PW91 predicts that orthorhombic ordered In$_{0.25}$Ga$_{0.75}$As$_{0.75}$Sb$_{0.25}$ [Pmm2] (remark: doubtful: it includes the strain energy of another functional's geometry) has an enthalpy of formation of -0.26 eV per atom.